Q: What does r2SCAN meta-GGA give for Li3Rh2Al4 in P-3m1, No. 164?
A: The real relative permittivity (n² − k²) at 633 nm is -9.0 and the ε″(633 nm) is 7.8.

Task: estimate the r2SCAN shifted to the HSE06 gap result for CaGa2SnO6 in R3, No. 146.
Answer: direct absorption onset at α = 1 μm⁻¹ 4.14 eV, theoretical E_onset − Eg 0.26 eV, direct absorption onset at α = 10 μm⁻¹ 4.87 eV, α_direct at λ = 589 nm 0.00 per μm and ideal solar cell efficiency for a 0.5 μm thick absorber with direct absorption only 0.0 %

Q: What does r2SCAN+U give for Mg14ZnFeO16 in Pmmm, No. 47?
A: The ratio of bulk to shear moduli (K/G) is 1.38, the longitudinal wave velocity is 9.16 km/s, the transverse speed of sound is 5.56 km/s, the mean sound speed is 6.14 km/s, the T_Debye is 867 K and the amorphous limit of the lattice thermal conductivity is 2.5 W/(m·K).

Task: estimate the r2SCAN shifted to the HSE06 gap result for LiNbO3 in Pnma, No. 62.
Answer: long-wavelength refractive index 2.29, electronic contribution to the dielectric constant 5.24, RI at 589 nm 2.39, birefringence in the long-wavelength limit 0.043, 589 nm birefringence 0.054 and Abbe number Vd 17
As measured, LiNbO3 (R3c) has a refractive index of 2.29 (at 600 nm), an electronic permittivity of 4.5 (single crystal, at 1060 nm, square of refractive index at 1.06 um) and a size of the birefringence of 0.09 (single crystal, at 589 nm).

Q: What does r2SCAN+U give for Mn(VO)2(PO4)2·4H2O in I4/m, No. 87?
A: The VB1–VB2 splitting in the spin channel of the VBM is 0.00 eV.

Task: estimate the r2SCAN meta-GGA result for Ca2CrPt4Ge3 in P-4m2.
Answer: nearest-neighbour bond length d(Pt–Ge) 2.42 Å, nearest-neighbour bond length d(Cr–Pt) 2.55 Å and nearest-neighbour bond length d(Ca–Ge) 3.18 Å

Task: estimate the r2SCAN meta-GGA result for HoGa3 in R-3m, No. 166.
Answer: abs. cross section per particle volume (small sphere in water, 400–700 nm) 9.5 μm²/μm³ and abs. cross section per particle volume (small sphere in water, 700–1350 nm) 2.8 μm²/μm³

Task: estimate the r2SCAN shifted to the HSE06 gap result for RbGdMo2O8 in P-3m1, No. 164.
Answer: long-wavelength refractive index 1.79, electronic contribution to the dielectric constant 3.20, RI at 589 nm 1.83, birefringence in the long-wavelength limit 0.041, 589 nm birefringence 0.042 and Abbe number Vd 30

Task: estimate the r2SCAN meta-GGA result for Ir3Si4 in Pnma, No. 62.
Answer: mean Bader basin volume V_Bader of Ir 21.1 Å3 and mean Bader basin volume V_Bader of Si 9.5 Å3

Task: estimate the r2SCAN meta-GGA result for MnCo3Ge2 in P-3m1, No. 164.
Answer: local magnetic moment on Mn 3.33 Bohr magnetons

Q: What does r2SCAN+rVV10 give for Nb3SCl7 in P3m1, No. 156?
A: The mean atoms-in-molecules (AIM) charge on Nb is 1.68 e, the mean atoms-in-molecules (AIM) charge on S is -0.83 e and the mean atoms-in-molecules (AIM) charge on Cl is -0.60 e.

Q: What does r2SCAN meta-GGA give for CsH2PO3Se in Cm, No. 8?
A: The density of states effective mass for electrons is 0.46 mₑ, the CB effective density of states at 300 K is 7.8e+18 cm⁻³, the energy difference between the first and second conduction bands is 1.01 eV, the effective mass of a hole (m*h) is 5.0 mₑ, the hole density-of-states effective mass is 10 mₑ and the effective valence band density of states (300 K) is 8.2e+20 cm⁻³.